Computed values

## potassium manganese trichloride (Pm-3m, no. 221), at a pressure of 4 GPa
r2SCAN meta-GGA results
remark: doubtful
mean electron mass: 4.88 m_e

## Sr5La (P4/mmm, no. 123)
r2SCAN-L results
energy of formation: 0.1 eV/atom

## LuScSi (I4/mmm, no. 139), -3% equibiaxial strain in (001)
DFT-LDA results
density of states within about 0.2 eV of the Fermi level: 1.317 states/eV per atom

## In4Ga2AlAs7 (C2, no. 5), -0.8% equibiaxial strain in (001)
HSE06 hybrid DFT results
longest distance from In to its first shell of neighbours: 2.628 Å
strain normal to the (001) plane: 0.695 %

## C20H20F6O4PS12 (P-1, no. 2), +1.5% axial strain in the [010] direction
vdW-DF-cx results
density of states within about 0.4 eV of the Fermi level: 0.069 states/eV per atom

## ZnSiO3 (R3c)
SevenNet-0 (machine-learned potential) results
remark: without LO-TO splitting
top optical phonon: 827 cm-1

## CrPt4Au3 (I4/mmm, no. 139)
MACE-MPA-0 (machine-learned potential) results
bulk modulus: 180 GPa

## Ti2FePt9 (P4/mmm)
r2SCAN meta-GGA results
remark: not the ground state
net moment: 0.4 μB/atom

## ordered HgS0.25Se0.25Te0.5 (C2/m, no. 12)
r2SCAN meta-GGA results
density: 9.547 g/cm³
mean distance to the nearest neighbour: 2.873 Å
lattice constant a: 13.91 Å
lattice constant b: 4.137 Å
lattice constant c: 7.171 Å
β of the conventional cell: 99.85 °

## Y4CdAuZn2 (Pmm2)
r2SCAN+rVV10 results
density of states within about 0.2 eV of the Fermi level: 0.719 states/eV per atom

## Mo2Al2C (P6_3/mmc, no. 194)
BEEF-vdW results
energy of formation: -0.2 eV/atom

## PdAuAg2 (P-3m1, no. 164)
MACE-MPA-0 (machine-learned potential) results
remark: without LO-TO splitting
top optical phonon: 181 cm-1

## Eu2O2Se (P-3m1, no. 164)
GGA-PBEsol results
net moment: 2.4 μB/atom

## Ir5Zn3 (Cmmm, no. 65)
GGA-PBEsol results
remark: doubtful
density: 17.33 g/cm³

## Ti2AlN (P63/mmc), -0.75% biaxial strain in the (11-20) plane
r2SCAN meta-GGA results
density of states within about 0.2 eV of the Fermi level: 0.445 states/eV per atom
energy relative to the unstrained cell: 1.807 meV/atom
mean in-plane stress, positive in tension: -2.877 GPa

## Zn3STe2 (P3m1, no. 156), -0.5% axial strain in the [1-100] direction
HSE06 hybrid DFT results
calculated smallest direct gap: 1.194 eV
hole mass (harmonic mean over directions): 0.334 m_e
energy relative to the unstrained cell: 0.181 meV/atom
uniaxial stress, positive in tension: -0.345 GPa